First-principles data

rVV10 gives trigonal ZnPbTe₂ [P3m1] a shear modulus (Hill average) of 10.21 GPa, a Young's modulus (Hill average) of 26.92 GPa, an elastic constant C11 of 53.96 GPa, an elastic constant C12 of 22.92 GPa, an elastic constant C13 of 13.40 GPa and an elastic constant C33 of 28.92 GPa.
PET-MAD-S 1.6 (machine-learned potential) predicts that Y6Ga6SeS2 [C2/m] has a shear modulus (Hill average) of 48.97 GPa, a Young's modulus (Hill average) of 120.8 GPa, a highest zone-centre vibration of the computed cell of 278.4 cm⁻¹, an energy of mixing from Y2Ga2Se and Y2Ga2S in the R-3m structure of 3.106 meV/atom, a Poisson's ratio (Hill average) of 0.233 and a longitudinal speed of sound in a polycrystal of 5.004 km/s.
PET-OMAD-S (machine-learned potential) predicts that Ru2AlSi [P4/mmm] has a shear modulus (Hill average) of 109.9 GPa, a Young's modulus (Hill average) of 282.8 GPa, an elastic constant C11 of 384.3 GPa, an elastic constant C12 of 145.5 GPa, an elastic constant C13 of 144.8 GPa and an elastic constant C33 of 353.2 GPa.
MACE-MPA-0 (machine-learned potential) gives tetragonal ordered InP₀.₈Sb₀.₂ [I-4] a shear modulus (Hill average) of 25.32 GPa, a Young's modulus (Hill average) of 66.80 GPa, an elastic constant C11 of 89.40 GPa, an elastic constant C12 of 43.97 GPa, an elastic constant C13 of 51.07 GPa and an elastic constant C33 of 82.73 GPa.
PET-MAD-S 1.6+D3(BJ) (machine-learned potential) predicts that monoclinic RhClI₂ [C2/m] has a shear modulus (Hill average) of 12.10 GPa, a Young's modulus (Hill average) of 30.78 GPa and a Poisson's ratio (Hill average) of 0.272.
DFT-PBEsol gives chalcopyrite InAgTe₂ a shear modulus (Hill average) of 14.48 GPa, a Young's modulus (Hill average) of 39.19 GPa, an elastic constant C11 of 56.18 GPa, an elastic constant C12 of 38.65 GPa, an elastic constant C13 of 38.64 GPa and an elastic constant C33 of 56.05 GPa.
EAM (force field) predicts that monoclinic Au₈CuTi [C2/m] has a shear modulus (Hill average) of 29.28 GPa, a Young's modulus (Hill average) of 82.63 GPa, a highest zone-centre vibration of the computed cell of 199.6 cm⁻¹, an energy of mixing from TiAu9 and TiCu9 in the C2/m structure of -29.61 meV/atom, a Poisson's ratio (Hill average) of 0.411 and a longitudinal speed of sound in a polycrystal of 3.403 km/s.
DFT-PBEsol predicts that cubic LiCsSeO₄ [F-43m] has a shear modulus (Hill average) of 13.96 GPa, a Young's modulus (Hill average) of 37.04 GPa, an elastic constant C11 of 45.99 GPa, an elastic constant C12 of 30.44 GPa and an elastic constant C44 of 20.66 GPa.
PET-MAD-S 1.6+D3(BJ) (machine-learned potential) gives monoclinic In₈As₂PSb₅ [Cm] a shear modulus (Hill average) of 21.63 GPa, a Young's modulus (Hill average) of 56.66 GPa, a highest zone-centre vibration of the computed cell of 298.4 cm⁻¹, an energy of mixing from In8P3Sb5 and In8As3Sb5 in the Cm structure of -0.135 meV/atom, a Poisson's ratio (Hill average) of 0.310 and a Vickers hardness (empirical estimate) of 3.266 GPa.
rVV10 gives Cu2SnBr6 [R-3] a shear modulus (Hill average) of 8.93 GPa, a Young's modulus (Hill average) of 23.40 GPa, an elastic constant C11 of 46.01 GPa, an elastic constant C12 of 19.29 GPa, an elastic constant C13 of 9.37 GPa and an elastic constant C33 of 27.21 GPa.
SevenNet-0 (machine-learned potential) gives orthorhombic BaCaCdPBi [Cmc2₁] a shear modulus (Hill average) of 8.66 GPa, a Young's modulus (Hill average) of 23.79 GPa, a highest zone-centre vibration of the computed cell of 213.8 cm⁻¹, a Poisson's ratio (Hill average) of 0.373, a longitudinal speed of sound in a polycrystal of 2.753 km/s and a transverse speed of sound in a polycrystal of 1.240 km/s.
PET-OMAD-S (machine-learned potential) predicts that tetragonal ZnCuAgGeTe₄ [I-4] has a shear modulus (Hill average) of 17.79 GPa, a Young's modulus (Hill average) of 47.73 GPa, an elastic constant C11 of 65.61 GPa, an elastic constant C12 of 41.95 GPa, an elastic constant C13 of 42.77 GPa and an elastic constant C33 of 64.77 GPa.
SevenNet-0 (machine-learned potential) gives tetragonal Cu₁₀PtAg [I4/mmm] a shear modulus (Hill average) of 37.95 GPa, a Young's modulus (Hill average) of 104.4 GPa, a highest zone-centre vibration of the computed cell of 227.7 cm⁻¹, a Poisson's ratio (Hill average) of 0.375, a longitudinal speed of sound in a polycrystal of 4.308 km/s and a transverse speed of sound in a polycrystal of 1.926 km/s.
DFT (LDA) predicts that orthorhombic Ca₂GeTe₃ [Immm] has a shear modulus (Hill average) of 30.66 GPa, a Young's modulus (Hill average) of 75.92 GPa, a Poisson's ratio (Hill average) of 0.238, a longitudinal speed of sound in a polycrystal of 4.171 km/s, a transverse speed of sound in a polycrystal of 2.446 km/s and an elastic Debye temperature of 263.0 K.
MACE-MPA-0+D3(BJ) (machine-learned potential) predicts that monoclinic RhInBr₆ [C2] has a shear modulus (Hill average) of 10.35 GPa, a Young's modulus (Hill average) of 25.74 GPa and a Poisson's ratio (Hill average) of 0.243.
PET-OMat-S (machine-learned potential) gives cubic RhYSb [F-43m] a shear modulus (Hill average) of 31.44 GPa, a Young's modulus (Hill average) of 85.08 GPa, an elastic constant C11 of 154.0 GPa, an elastic constant C12 of 67.87 GPa, an elastic constant C44 of 25.42 GPa and a Poisson's ratio (Hill average) of 0.353.
PET-OMat-S (machine-learned potential) predicts that InAlBP3 [Cm] has a shear modulus (Hill average) of 52.16 GPa, a Young's modulus (Hill average) of 130.9 GPa, a Poisson's ratio (Hill average) of 0.255, a longitudinal speed of sound in a polycrystal of 6.633 km/s, a transverse speed of sound in a polycrystal of 3.806 km/s and an elastic Debye temperature of 472.8 K.
PET-OMAD-S (machine-learned potential) predicts that HfTi3In2Al2 [I4mm] has a shear modulus (Hill average) of 55.37 GPa, a Young's modulus (Hill average) of 141.5 GPa, a highest zone-centre vibration of the computed cell of 332.1 cm⁻¹, an energy of mixing from Ti2InAl and Hf2InAl in the P4/mmm structure of 6.533 meV/atom, a Poisson's ratio (Hill average) of 0.278 and a longitudinal speed of sound in a polycrystal of 5.041 km/s.
MACE-MPA-0 (machine-learned potential) gives Sr2AlGeAs [P21/m] a shear modulus (Hill average) of 15.88 GPa, a Young's modulus (Hill average) of 40.98 GPa, a highest zone-centre vibration of the computed cell of 364.5 cm⁻¹, a Poisson's ratio (Hill average) of 0.291, a longitudinal speed of sound in a polycrystal of 3.724 km/s and a transverse speed of sound in a polycrystal of 2.023 km/s.
MACE-MPA-0 (machine-learned potential) gives orthorhombic InAl₃Ga₄Mn₄ [Imm2] a shear modulus (Hill average) of 52.10 GPa, a Young's modulus (Hill average) of 128.5 GPa, a highest zone-centre vibration of the computed cell of 299.9 cm⁻¹, an energy of mixing from MnGaAl and MnGaIn in the Amm2 structure of 12.45 meV/atom, a Poisson's ratio (Hill average) of 0.233 and a longitudinal speed of sound in a polycrystal of 5.158 km/s.
EAM (force field) gives Co3PtCu8Al2 [Pm] a shear modulus (Hill average) of 35.82 GPa, a Young's modulus (Hill average) of 97.92 GPa, a highest zone-centre vibration of the computed cell of 384.1 cm⁻¹, an energy of mixing from Pt2Cu4Al and Co2Cu4Al in the R3m structure of -10.48 meV/atom, a Poisson's ratio (Hill average) of 0.367 and a longitudinal speed of sound in a polycrystal of 4.373 km/s.
PET-OMat-S (machine-learned potential) gives Cd5Se4Te [I-4] a shear modulus (Hill average) of 15.04 GPa, a Young's modulus (Hill average) of 40.28 GPa, an elastic constant C11 of 58.17 GPa, an elastic constant C12 of 31.11 GPa, an elastic constant C13 of 35.87 GPa and an elastic constant C33 of 53.85 GPa.
EAM (force field) predicts that orthorhombic Pd₅Fe₃ [Cmmm] has a shear modulus (Hill average) of 56.95 GPa, a Young's modulus (Hill average) of 155.2 GPa, a Poisson's ratio (Hill average) of 0.362, a longitudinal speed of sound in a polycrystal of 4.983 km/s, a transverse speed of sound in a polycrystal of 2.316 km/s and an elastic Debye temperature of 324.7 K.
rVV10 gives triclinic TeSeF [P-1] a shear modulus (Hill average) of 14.06 GPa, a Young's modulus (Hill average) of 36.66 GPa and a Poisson's ratio (Hill average) of 0.304.